Computed values

SOGGA predicts that monoclinic KRbLaYTe₄ in P2/m (-0.8% biaxial strain in the (001) plane) has an E_strain of 0.815 meV per atom and a ⟨σ_∥⟩ (tension positive) of -0.428 GPa. PET-MAD-S 1.6 (machine-learned potential) predicts that hexagonal ScZrN in P-6m2 (-1.5% biaxial strain in the (11-20) plane) has an E_strain of 6.193 meV per atom and a ⟨σ_∥⟩ (tension positive) of -4.220 GPa. PET-OMat-S (machine-learned potential) gives kesterite CZTSe in I-4 (+1% biaxial strain in the (100) plane, other dimensions held) an E_strain of 1.742 meV per atom and a ⟨σ_∥⟩ (tension positive) of 1.153 GPa. PET-MAD-S 1.6 (machine-learned potential) predicts that tetragonal Ga₂Se₂Te in I4₁md (-4.5% biaxial strain in the (110) plane) has an E_strain of 19.32 meV per atom and a ⟨σ_∥⟩ (tension positive) of -2.582 GPa. r2SCAN+D3(BJ)+SOC predicts that double perovskite strontium aluminum niobate (+3% uniaxial strain along [111]) has an E_strain of 9.995 meV per atom and an axial stress under uniaxial loading (tensile positive) of 9.032 GPa. PBEsol predicts that CsCuSe in Cmcm (+1.2% uniaxial strain along [100]) has an E_strain of 0.282 meV per atom and an axial stress under uniaxial loading (tensile positive) of 0.214 GPa. r2SCAN predicts that Mg2C in Fm-3m (+1.5% biaxial strain in the (001) plane) has an E_strain of 5.370 meV per atom and a ⟨σ_∥⟩ (tension positive) of 4.178 GPa. PBEsol predicts that orthorhombic MgZnO₂ in Cmmm (-1.5% biaxial strain in the (001) plane) has an E_strain of 2.231 meV per atom and a ⟨σ_∥⟩ (tension positive) of -1.788 GPa. PET-MAD-S 1.6 (machine-learned potential) predicts that Mg2CdHgS2Se2 in Pmm2 (+1.5% biaxial strain in the (010) plane) has an E_strain of 3.024 meV per atom and a ⟨σ_∥⟩ (tension positive) of 1.260 GPa. PBEsol gives tetragonal MgPtPd₂ in P4/mmm (-2% biaxial strain in the (001) plane) (remark: doubtful) an E_strain of 5.673 meV per atom. r2SCAN gives B4PAs2Sb in R3m (+1% biaxial strain in the (11-20) plane, other dimensions held) an E_strain of 3.142 meV per atom and a ⟨σ_∥⟩ (tension positive) of 3.455 GPa. PET-OMAD-S (machine-learned potential) predicts that rhombohedral Sn₄STe₃ in R-3m (+2% uniaxial strain along [11-20]) has an E_strain of 1.349 meV per atom and an axial stress under uniaxial loading (tensile positive) of 0.734 GPa.